Q: What does r2SCAN on r2SCAN+rVV10 geometries give for a Cl atom (in Cl3Si; bonded to Si; Cl-Si 2.02 Å; one of 2 alike) of the adsorbed product of the step Si2Cl6 → SiCl3* + SiCl3* (SiCl3 = trichlorosilyl) on bare AlN(10-10) (coverage 1.08 per nm²) (remark: the product may have lower forms)?
A: The Cl Bader charge (ground state) is -0.73 e, the q_Bader(Cl) with the core hole (hole charge included) is 0.01 e, the extra electrons in the adsorbate's Bader volumes with the core hole relative to the ground state (overestimate of charge transfer) is 0.18 and the difference between the highest and lowest initial-state Cl 2p3/2 shifts of like atoms is 0.11 eV.

Task: estimate the HSE06 result for O_i point defect near the interface of a-SiO2 on a-InGaZnO4 (4.7 Å into the amorphous InGaZnO4 from interface 1, bonded to 1 In + 1 O + 1 Zn at charge +2, bonded to 1 Ga + 1 In + 1 Zn at charge -2, Fermi level at the VBM of amorphous InGaZnO4, against O2 molecules) (remark: one site in one model; not converged with the cell's size; not checked against measurements).
Answer: defect formation energy in charge state +2 -1.27 eV, defect formation energy in charge state -1 3.63 eV and defect formation energy in charge state -2 4.95 eV

Task: estimate the RPBE result for O diffusion along the Σ19 (331)[1-10] symmetric tilt grain boundary in fcc Cu (remark: the same calculation in r2SCAN missed its lab check).
Answer: energy of substitutional O above the most favourable O configuration there 0.39 eV and ΔE(O_i) relative to the most stable O state there 0.00 eV

Task: estimate the HSE06 result for V_Ga near the interface of SiO2 on the polar faces of Al0.25Ga0.75N (1.2 Å inside Al0.25Ga0.75N from its N-polar (000-1) interface with SiO2 (interface 2), bonded to 4 N) (remark: one site in one model; the defect moves or rebonds away from this site; includes a wider rearrangement of the stack; not converged with the cell's size; this method missed its lab check; includes rebonding).
Answer: vertical trap level above EV of Al0.25Ga0.75N, charge state +4 → +3 0.89 eV, relaxation energy after the vertical transition from charge +4 to +3 0.65 eV and mass-weighted atomic displacement on charge capture or emission, ΔQ (+4/+3) 6.8 amu^½ Å

Task: estimate the r2SCAN result for Au incorporated on the Zn sublattice in sphalerite (ZnS) (in the q = -1 charge state) (remark: such values missed their lab check, which had only other elements).
Answer: S 2p core-electron binding energy shift ΔCEBE referenced to defect-free bulk (initial-state model, mean of 4 atoms at a distance of 2.5 Å from the defect centre) -0.65 eV and Zn 2p core-electron binding energy shift ΔCEBE referenced to defect-free bulk (initial-state model, mean of 11 atoms at a distance of 3.8 Å from the defect centre) -0.46 eV

Task: estimate the PBE0-D3(BJ) on r2SCAN+rVV10 geometries result for the reaction In-O + H2 → In-H + H-O of one molecule with one In-O bond in amorphous In2O3 (at one 2.13 Å bond picked for a low transition state, with the attacked In bonded to 5 O, and the leaving O to 4 In at angles of 102°, 112° and 141° to the bond) (remark: not checked against measurements; a learned potential made the glass; other bonds change too; the search is unsure in glasses with a metal; includes a lasting rearrangement of the glass).
Answer: ΔE(free molecule + empty glass → pre-reaction complex) 0.59 eV

Task: estimate the r2SCAN result for the Ge–O complex (Ge_C–O_C) in diamond (C) (charge -1, C1 symmetry, atom: the defect's O, with 1 C and 1 Ge as neighbours).
Answer: largest principal self-force constant with all other atoms frozen 72.3 eV/Å², on-site force constant along the intermediate principal axis (all other atoms fixed) 29.4 eV/Å² and on-site IFC (softest axis, other atoms fixed) 11.0 eV/Å²

Task: estimate the HSE06 + one-dimensional multiphonon theory result for In on Zn's site next to interstitial H in wurtzite ZnO (space group P63mc) (net spin 1 μB at charge +1 and 0 μB at charge 0, in a metastable form at charge +1) (remark: one charge is never the lowest (negative U); the pair isn't bound at some charges; from an extrapolated curve; near or past the s-wave limit, so it only shows fast capture; such values missed their lab check badly, and real capture can be far faster).
Answer: σn(T = 300 K) for direct multiphonon capture of an electron at a defect of charge +1 1e-12 cm², σn(T = 150 K) for direct multiphonon capture of an electron at a defect of charge +1 2e-12 cm², σn(T = 450 K) for direct multiphonon capture of an electron at a defect of charge +1 6.6e-13 cm², electron capture coefficient Cn at 300 K by direct multiphonon capture, initial charge state +1 2.4e-05 cm³/s and activation energy of the electron capture cross-section near 300 K, charge state +1 -0.03 eV

Task: estimate the ωB97M-V//ωB97X-D3(BJ) result for gas-phase abstraction from AlCl3 by GeH3 to form AlCl2 and GeH3Cl.
Answer: enthalpy change of the reaction at 298 K 81.3 kJ/mol, ΔrG(100 °C, 1 bar) 77.3 kJ/mol, ΔrG(200 °C, 1 bar) 76.3 kJ/mol, ΔrG(300 °C, 1 bar) 75.4 kJ/mol and ΔrG(400 °C, 1 bar) 74.5 kJ/mol

Task: estimate the r2SCAN molecular dynamics result for one impact of a neutral 15 eV Ar atom on initially bare Si(100), with buckled dimers (p(2×2)), after adding 10.2 Cl per nm² (incident along the normal, aimed at a point 0.1 Å from the middle of the widest gap between the top atoms, on a line that passes 0.29 Å from Cl 1.1 Å below the top and 0.60 Å from Si 3.0 Å below the top, slab at 0 K, depths below the host's highest atom, negative above it) (remark: one trajectory, not a mean).
Answer: depth z of the projectile 89.6 fs into the simulation -0.49 Å, depth z of the projectile 128.6 fs into the simulation -0.82 Å, depth z of the projectile 206.6 fs into the simulation -1.67 Å, depth z of the projectile 284.6 fs into the simulation -2.54 Å, depth z of the projectile 323.6 fs into the simulation -2.99 Å and depth z of the projectile 407.6 fs into the simulation -3.99 Å

Task: estimate the r2SCAN+rVV10 result for the reaction ZnEt2 → ZnEt* + Et* (dissociative adsorption) on bare monoclinic ZrO2(-111) (1.33 nm² cell) (remark: charges from the smooth valence density).
Answer: Q_Bader (gas-derived atoms, adsorbed products) 0.11 e

Task: estimate the r2SCAN result for an O atom (bonded to 1 In and 2 Ga at 1.85 to 2.05 Å) in amorphous ternary oxide containing indium and gallium in a mole ratio of 1 to 2 (quenched structure 4, no defects) (remark: such values missed their lab check; a learned potential made the glass).
Answer: NQCC C_Q for ¹⁷O 5.22 MHz and EFG asymmetry parameter η 0.32